When Co on the Cu site in Cu2Mg2Ca [I4/mmm] (substitution level 1/10) is calculated with vdW-DF-cx, the density of states within about 0.4 eV of the Fermi level is 0.513 states/eV per atom.
When Si on the Al site (site 1 of 2) in aluminium titanate [Cmc21] (substitution level 1/12) is calculated with PBEsol, the substitution energy is 1.85 eV.
We ran PBEsol on Li substituting for C in SiC2N4 [Pn-3m] (1 in 16) and found that its substitution energy is 4.93 eV.
When the (110) surface plane of Sc8C2O [C2/m] (11.2 Å thin film) is calculated with LDA, the calculated band gap is 0.00 eV.